Calculated properties

optB88-vdW//r2SCAN+rVV10 run on bare Ru(0001), tetraisopropoxohafnium adsorbed on a full inhibitor layer of butanethiol (bound by BuSH → C4H9S* + ½ H2; 5.7 per nm²), less one molecule per cell,, 1.57 nm² cell (remark: not checked against measurements) finished: molecular adsorption energy (negative if bound) = -1.38 eV
r2SCAN+rVV10 run on W (110), bare, MoOCl4 adsorbed on a full inhibitor layer of butanal (bound by butanal → C4H7O* + ½ H2; 4.0 per nm²), less one molecule per cell,, 1.48 nm² cell (remark: not checked against measurements) finished: molecular adsorption energy (negative if bound) = -3.96 eV
rev-vdW-DF2//r2SCAN+rVV10 run on bare TiN(100), bis(ethylcyclopentadienyl)ruthenium adsorbed on a full inhibitor layer of butanethiol (bound by BuSH → C4H9S* + ½ H2; 5.6 per nm²), 1.78 nm² cell (remark: not checked against measurements; its electronic state is in doubt; the reference layer relaxed to a lower form) finished: molecular adsorption energy (negative if bound) = -0.41 eV
ωB97M-V//r2SCAN+rVV10 run on OH-terminated amorphous Ta2O5 (4.7 OH nm⁻²), MoO2Br2 adsorbed, 1.27 nm² cell (remark: not checked against measurements; includes a surface proton's move; one patch of a glass that a learned potential made; the slab has a lower form) finished: molecular adsorption energy (negative if bound) = -1.42 eV
r2SCAN+rVV10 run on Mo (110), bare, tricarbonyl(cycloheptatriene)molybdenum adsorbed on a full inhibitor layer of aniline (bound by aniline → C6H6N* + ½ H2; 2.6 per nm²), 1.54 nm² cell (remark: not checked against measurements) finished: molecular adsorption energy (negative if bound) = -0.75 eV
ωB97M-V//r2SCAN+rVV10 run on OH-terminated amorphous Al2O3 (7.2 OH nm⁻²), MoO2Cl2 adsorbed on a full inhibitor layer of CF3COOH (bound by CF3COOH + OH* → C2O2F3* + H2O; 3.6 per nm²), 1.11 nm² cell (remark: not checked against measurements; one patch of a glass that a learned potential made; the slab has a lower form) finished: molecular adsorption energy (negative if bound) = -0.77 eV
optB88-vdW//r2SCAN+rVV10 run on amorphous WO3 with 4.1 OH/nm² (model of the native oxide on W), HfCl4 adsorbed on a full inhibitor layer of (dimethylamino)trimethylsilane (bound by SiMe3(NMe2) + H* → SiC3H9* + C2H7N; 2.7 per nm²), 1.46 nm² cell (remark: not checked against measurements; one patch of a glass that a learned potential made) finished: molecular adsorption energy (negative if bound) = -0.55 eV
optB88-vdW//r2SCAN+rVV10 run on Cu2O(100) with 5.6 bridging OH per nm² (a model of copper's native oxide), tricarbonyl(trimethylenemethane)ruthenium adsorbed on a full inhibitor layer of butylphosphonic acid (bound by BuPO3H2 + OH* → PC4H10O3* + H2O; 5.6 per nm²), 1.43 nm² cell (remark: not checked against measurements) finished: molecular adsorption energy (negative if bound) = -0.49 eV
rev-vdW-DF2//r2SCAN+rVV10 run on amorphous Si3N4 surface with 4.3 NH2 nm⁻² and 4.3 NH nm⁻², Mo(CO)6 adsorbed on a full inhibitor layer of trichloro(propyl)silane (bound by Si(nPr)Cl3 + H* → SiC3H7Cl2* + HCl; 2.6 per nm²), less one molecule per cell,, 1.16 nm² cell (remark: not checked against measurements; one patch of a glass that a learned potential made; the slab has a lower form) finished: molecular adsorption energy (negative if bound) = -0.44 eV
ωB97M-V//r2SCAN+rVV10 run on hydroxylated m-ZrO2(-111) surface (4.5 bridging OH/nm²), MoO2Cl2 adsorbed on a full inhibitor layer of acetylacetone (enol) (bound by Hacac + OH* → C5H7O2* + H2O; 3.0 per nm²), less one molecule per cell,, 1.33 nm² cell (remark: not checked against measurements; the reference layer relaxed to a lower form) finished: molecular adsorption energy (negative if bound) = -1.54 eV
r2SCAN+rVV10 run on OH-terminated amorphous SiO2 (4.1 OH nm⁻²), tetraisopropoxohafnium adsorbed on a full inhibitor layer of acetic acid (bound by AcOH + OH* → C2H3O2* + H2O; 3.4 per nm²), less one molecule per cell,, 1.45 nm² cell (remark: not checked against measurements; one patch of a glass that a learned potential made; the slab has a lower form) finished: molecular adsorption energy (negative if bound) = -1.73 eV
ωB97M-V//r2SCAN+rVV10 run on OH-terminated amorphous HfO2 (6.7 OH nm⁻²), tetrakis(dimethylamido)hafnium adsorbed on a full inhibitor layer of bis(dimethylamino)dimethylsilane (bound by SiMe2(NMe2)2 + H* → SiC4H12N* + C2H7N; 1.7 per nm²), less one molecule per cell,, 1.19 nm² cell (remark: not checked against measurements; one patch of a glass that a learned potential made) finished: molecular adsorption energy (negative if bound) = -1.49 eV
rev-vdW-DF2//r2SCAN+rVV10 run on Cu (111), bare, H2O adsorbed on a full inhibitor layer of 2,2,6,6-tetramethyl-3,5-heptanedione (enol) (bound by Hthd → C11H19O2* + ½ H2; 1.3 per nm²), 1.48 nm² cell (remark: r2SCAN+rVV10 missed its lab check on layers' densities and losses; includes a rearrangement of the surface) finished: molecular adsorption energy (negative if bound) = -0.69 eV